Within a collision-limit estimate on r2SCAN-D4//PBE0-D3(BJ), the gas-phase reaction Zr(SMe)4 → Zr(SMe)3 + SMe (remark: not checked against measurements) is found to have a log10 of the upper-bound first-order rate constant (s⁻¹) in the high-pressure limit at 200 °C of -19.8, a log10 of the upper-bound first-order rate constant (s⁻¹) in the high-pressure limit at 300 °C of -13.1 and a log10 of the upper-bound first-order rate constant (s⁻¹) in the high-pressure limit at 400 °C of -8.3. the gas-phase reaction Ir(allyl)(cod) → Ir(allyl) + cod (cod: 1,5-cyclooctadiene) was studied in a collision-limit estimate on ωB97M(2)//PBE0-D3(BJ) (remark: not checked against measurements), where its log10 of the upper-bound first-order rate constant (s⁻¹) in the high-pressure limit at 200 °C equals -24.8, its log10 of the upper-bound first-order rate constant (s⁻¹) in the high-pressure limit at 300 °C equals -17.0 and its log10 of the upper-bound first-order rate constant (s⁻¹) in the high-pressure limit at 400 °C equals -11.5. Within a collision-limit estimate on ωB97M-V//PBE0-D3(BJ), the gas-phase reaction As(SiH3)Cl2 → AsCl2 + SiH3 (remark: not checked against measurements) is found to have a log10 of the upper-bound first-order rate constant (s⁻¹) in the high-pressure limit at 200 °C of -8.0, a log10 of the upper-bound first-order rate constant (s⁻¹) in the high-pressure limit at 300 °C of -3.5 and a log10 of the upper-bound first-order rate constant (s⁻¹) in the high-pressure limit at 400 °C of -0.4. the gas-phase reaction Ti(vinyl)(NMe2)3 → Ti(NMe2)3 + vinyl was studied in a collision-limit estimate on r2SCAN-D4//PBE0-D3(BJ) (remark: not checked against measurements), where its log10 of the upper-bound first-order rate constant (s⁻¹) in the high-pressure limit at 200 °C equals -14.5, its log10 of the upper-bound first-order rate constant (s⁻¹) in the high-pressure limit at 300 °C equals -8.7 and its log10 of the upper-bound first-order rate constant (s⁻¹) in the high-pressure limit at 400 °C equals -4.7. Within a collision-limit estimate on ωB97M-V//PBE0-D3(BJ), the gas-phase reaction CHF3 → CF3 + H (remark: not checked against measurements) is found to have a log10 of the upper-bound first-order rate constant (s⁻¹) in the high-pressure limit at 200 °C of -32.3, a log10 of the upper-bound first-order rate constant (s⁻¹) in the high-pressure limit at 300 °C of -23.7 and a log10 of the upper-bound first-order rate constant (s⁻¹) in the high-pressure limit at 400 °C of -17.6. Within a collision-limit estimate on ωB97M(2)//PBE0-D3(BJ), the gas-phase reaction SiBr(NMe2)3 → SiBr(NMe2)2 + NMe2 (remark: not checked against measurements) is found to have a log10 of the upper-bound first-order rate constant (s⁻¹) in the high-pressure limit at 200 °C of -25.5, a log10 of the upper-bound first-order rate constant (s⁻¹) in the high-pressure limit at 300 °C of -17.6 and a log10 of the upper-bound first-order rate constant (s⁻¹) in the high-pressure limit at 400 °C of -12.0. the gas-phase reaction Li(iPrCp) → Li + iPrCp was studied in a collision-limit estimate on ωB97M-V//PBE0-D3(BJ) (remark: not checked against measurements), where its log10 of the upper-bound first-order rate constant (s⁻¹) in the high-pressure limit at 200 °C equals -21.3, its log10 of the upper-bound first-order rate constant (s⁻¹) in the high-pressure limit at 300 °C equals -14.6 and its log10 of the upper-bound first-order rate constant (s⁻¹) in the high-pressure limit at 400 °C equals -9.9. Within a collision-limit estimate on r2SCAN-D4//PBE0-D3(BJ), the gas-phase reaction Mo(NtBu)2(NEt2)2 → Mo(NtBu)2(NEt2) + NEt2 (remark: not checked against measurements) is found to have a log10 of the upper-bound first-order rate constant (s⁻¹) in the high-pressure limit at 200 °C of -11.5, a log10 of the upper-bound first-order rate constant (s⁻¹) in the high-pressure limit at 300 °C of -5.8 and a log10 of the upper-bound first-order rate constant (s⁻¹) in the high-pressure limit at 400 °C of -1.7.